First-principles data

According to HSE06 ΔSCF on r2SCAN+rVV10 geometries, an O atom (in ClMoO2; bonded to Mo) of reacted MoO2Cl2 (split into ClMoO2 (on O and Zn) and Cl (on Zn)) on bare wurtzite ZnO(10-10) (coverage 0.75 per nm²) (remark: its lab check passed, but had no case like this; other products may be lower) has a core-level O 1s binding energy (from the vacuum level of the adsorbate-free surface, calibrated to one measured line) of 535.98 eV and a core-level O 1s binding-energy shift (relative to the substrate's own line) of 0.61 eV.

According to PBEsol ΔSCF on r2SCAN+rVV10 geometries, a surface O atom (bonded to La, and to C of the adsorbate; 1.8 Å above the adsorbate-free surface's top heavy atom) beside intact adsorbed Mo(CO)6 on adsorbate-free hexagonal La2O3(0001) (surface coverage 0.83 nm⁻²) (remark: its lab check passed, but had no case like this; a bond of the surface opens; a little less sure, as it converged slowly) has a core-level O 1s binding energy (from the vacuum level of the adsorbate-free surface, calibrated to one measured line) of 535.44 eV.

At the HSE06 ΔSCF on r2SCAN+rVV10 geometries level, a surface O atom (bonded to 2 Ga, and to Zn of the adsorbate; 1.8 Å below the adsorbate-free surface's top heavy atom; one of 2 alike) beside the adsorbed product of the step O-H* + O-ZnEt* → (O)2Zn* + C2H6 (earlier: ZnEt2 binds at O-H and loses Et as C2H6) on (010)-oriented β-Ga2O3 with a hydroxylated surface (terminal OH: 5.8 × 10¹⁴ cm⁻², bridging OH: 5.8 × 10¹⁴ cm⁻²) (surface coverage 0.73 nm⁻²) (remark: its lab check passed, but had no case like this; the product may have lower forms) shows a core-level O 1s binding energy (from the vacuum level of the adsorbate-free surface, calibrated to one measured line) of 535.36 eV and a core-level O 1s binding-energy shift (relative to the substrate's own line) of -0.40 eV.

According to HSE06 ΔSCF on r2SCAN+rVV10 geometries, an O atom (bonded to 2 H, and to Hf of the surface; donating an H bond to O) of intact adsorbed H2O on hydroxylated monoclinic HfO2(-111), with 2.3 terminal OH, 2.3 bridging OH and 2.3 H2O per nm² (coverage 0.76 per nm²) (remark: its lab check passed, but had no case like this) has a core-level O 1s binding energy (from the vacuum level of the adsorbate-free surface, calibrated to one measured line) of 538.15 eV and a core-level O 1s binding-energy shift (relative to the substrate's own line) of 3.43 eV.